Calculated properties

compound, symmetry, case, functional, remark, magnetic moment [μB/atom], lab value
Sc3Zr2TiCo6, Cmmm, "(001) plane strained biaxially by +2.4%, remaining dimensions unchanged", PBEsol, -, 0.25, -
CuAgCoBr4, I-4, -, PBEsol+U, -, 0.43, -
Fe2Co3Sn, P-3m1, on the lattice of Fe2Co3Ge, HSE06, -, 1.83, -
KVI3, P6_3/mmc, -, r2SCAN, not the ground state, 0.60, -
VBr2, P-3m1, -, BEEF-vdW, -, 1.00, -
tetragonal perovskite monostrontium ruthenate, I4/mcm, -, LDA, -, 0.25, "SrRuO3 (orthorhombic perovskite, Pnma): saturation moment per atom = 0.28 μB"
NiCo2GeSi2, P4mm, at the lattice parameters of RuCo2GeSi2, HISS, -, 0.31, -
TiCoGe, P-62m, uniaxial strain ε = -1.2% along [11-20], optB88-vdW, -, 0.07, -
Fe2Ga2S5, P-3m1, "+2.4% uniaxial strain along [11-20], other dimensions held", r²SCAN+rVV10, not the ground state, 0.89, -
PtPdCo2, Cmmm, -, LDA, -, 1.09, -
TiNi2Si2, P4/mbm, -, r2SCAN, -, 0.00, -
LaMnFePb2, I-4m2, -, HSE03, not the ground state, 1.46, -
TiAs (titanium monoarsenide), P-6m2, -3% isotropic strain within the (0001) plane, TPSS, -, 0.37, -
Mn2GaB6, R-3m, -, r²SCAN+rVV10, -, 0.78, -
CaVZnF6, P312, at the lattice parameters of SrVZnF6, PBEsol, -, 0.33, -
Ni7Cu, Fm-3m, at the lattice parameters of Ni7Ag, PBEsol+SOC, -, 0.49, -
Mn3ZnC, Pm-3m, +1.2% isotropic strain within the (110) plane, BLYP, -, 1.42, "unstrained Mn3ZnC (perovskite, Pm-3m): saturation moment per atom = 0.6 μB"
MnHfO3, R-3, -, r2SCAN, -, 0.00, -
VRuAuZn, F-43m, -, PBEsol, -, 0.32, -
Ca2MnO3, P-3m1, -, TASK, -, 0.83, -
CrSn4, Im-3m, -, HISS, -, 0.66, -
MnNiPdO6, P312, -, LDA, -, 0.33, -
FePt2Ni, P4/mmm, uniaxial strain ε = -2.25% along [001], OFR2, -, 1.19, -
Ti3RuPt2Fe3Al3, Imm2, -, PBEsol, -, 0.08, -